Formula & Symmetry & Functional & DOS(E$_{F}$) [per eV per atom] \\
\hline
monoclinic Mn$_{3}$Sb(PO$_{4}$)$_{4}$ & Cm, monoclinic & r2SCAN+U & 0.12 \\
V12AlSn2Sb & Pmmm & r2SCAN & 1.11 \\